Simulation summary

| formula | space group | case | theory | remark | magnetic moment per atom [μB per atom] |
|---|---|---|---|---|---|
| TaMoCo6 | P4/mmm | - | PBE | doubtful | 0.13 |
| YMnCo | Imma | +1% biaxial strain in the (001) plane | PBEsol | - | 0.84 |
| RbK2Ni3F9 | P63/mmc | - | r2SCAN | - | 0.00 |
| Cs₂KMn₂F₉ | P6₃/mmc | - | r2SCAN | - | 0.57 |
| TiVO4 | I-4m2 | at 12 GPa | PBEsol | - | 0.14 |
| CaNi₂O₄ | I4₁/a | +3.6% biaxial strain in the (001) plane | SCAN | - | 0.29 |
| Pt3Ni3Al2 | Pmmm | +1.6% biaxial strain in the (001) plane | PBE | - | 0.17 |
| CrNiAs₂Se₆ | C2 | at 4 GPa | rev-vdW-DF2 | - | 0.20 |
| Mn₂ZrTiO₆ | R3 | +3.6% biaxial strain in the (0001) plane | LDA+U | not the ground state | 1.00 |
| Fe2GeN4 | Fd-3m | - | PBE | - | 0.57 |
| Cu₂SiO₄ | Fd3̄m | - | WC | - | 0.28 |
| Na₃Mn₂FeO₆ | P1̄ | - | PBE+U | - | 0.00 |